Compound, Symmetry, System, Method, Remark, Result
Lu₃S₄, "C2/m, No. 12", -, PET-OMat-S (machine-learned potential), -, lowest optical phonon frequency at Γ (imaginary shown as negative) 76.18 cm^-1
C₅H₅ClISb, "P2₁/m, No. 11", -, r2SCAN+D3(BJ)-ATM, -, hole effective mass (harmonic mean over directions) 1.001 mₑ
Ta₄N₅, "I4/m, No. 87", -, SevenNet-l3i5 (machine-learned potential), -, V/N 11.4 Å^3/atom
Pb₂MnWO₆, "Fm3̄m, No. 225", -, WC, -, net magnetization 0.47 μB/atom
Sn9Si7, P3m1, -, HSE06 hybrid DFT, -, calculated bandgap 0.00 eV
AcMnTeO₆, "P3̄1m, No. 162", -, SevenNet-0 (machine-learned potential), not the ground state, polycrystalline shear wave velocity 2.152 km/s; ΘD (elastic) 292.5 K
monoclinic BaBiO₃, "C2/m, No. 12", 3 GPa, HISS, -, calculated min. direct gap 2.696 eV
Ca₂ZrTiN₄, "P4mm, No. 99", -, r2SCAN meta-GGA, -, V/N 14.7 Å^3/atom
La2RhPdB2N2, C2, -, PET-OMat-S (machine-learned potential), -, bulk elastic modulus 147 GPa
KRhSe2, R-3m, -, PET-OMAD-S (machine-learned potential), -, V/N 22.1 Å^3/atom
BaCa₅ZrO₈, "Immm, No. 71", -, rigid-ion Morse (force field), -, bulk elastic modulus 90 GPa
K₂CuAuCl₆, "I4/mmm, No. 139", (001) plane strained biaxially by +1.5%, DFT (PBEsol), -, V/N 25.6 Å^3/atom
Sc₂Ru₄GaIn, "P4/mmm, No. 123", -, PET-MAD-S 1.6 (machine-learned potential), -, c44 68.95 GPa; Poisson's ratio (Hill) 0.323; polycrystalline P-wave velocity 5.240 km/s; polycrystalline shear wave velocity 2.678 km/s; ΘD (elastic) 357.7 K
Hg3Zn3SSe5, P3m1, +2.4% biaxial strain in the (0001) plane, DFT (PBEsol), -, V/N 25.8 Å^3/atom
PbBi₂S₄, "R3̄m, No. 166", -, r2SCAN meta-GGA, -, average electron effective mass 0.24 mₑ
Y₄CoPtPd, "P2/m, No. 10", -, r2SCAN meta-GGA, -, ρ 7.476 g/cm3; average distance from each atom to its closest neighbor 2.925 angstrom; a-axis length 8.357 angstrom; b 4.821 angstrom; c 8.383 angstrom; conventional-cell β 109.6 deg